DFT results

| formula | case | theory | remark | charge state stable throughout the band gap of amorphous In3GaZn2O8 [e] |
|---|---|---|---|---|
| interstitial H near the interface of amorphous HfO2 on amorphous In3GaZn2O8 | 3.6 Å into the amorphous In3GaZn2O8 from interface 2, bonded to 1 O at charge +1, bonded to 1 Ga + 1 In at charge -1 | TASK | one site in one model; shallow levels aren't counted | 1 |
| V_O + F near the interface of a-Al2O3 on a-In3GaZn2O8 | 1.3 Å from interface 1 on the amorphous In3GaZn2O8 side | HSE06 | one site in one model; shallow levels aren't counted | 1 |